With rev-vdW-DF2, we obtain for Al4Se4BrClI2 (space group P1) (remark: doubtful: it relaxed to a cell whose proportions differ from the given one's by over 8%) a ΔHf of -1.0 eV per atom.

Calculations on Mn4GaC2As (space group P-6m2) (pressure: 1.5 GPa) with MACE-MPA-0 (machine-learned potential) yield a cell volume per atom of 11 Å³/atom.

Calculations on MoCo3 (space group R-3m) with r2SCAN yield an electronic density of states near the Fermi level (within about 0.4 eV) of 0.722 states/eV per atom, a spin polarization near the Fermi level of 0.27 % and a maximum local spin moment of 0.892 μB.

Calculations on Yb3PbC (space group Pm-3m) with PBEsol yield a frequency of the lowest Γ-point optical mode (negative values denote imaginary frequencies) of 47.52 cm^-1, a spectral reflectance at 589 nm of 34.47 %, a real part of the complex refractive index at 589 nm of 1.718, an imaginary part of the refractive index at 589 nm of 1.761, a real part of the complex refractive index at 193 nm of 0.967 and an imaginary part of the refractive index at 193 nm of 1.579.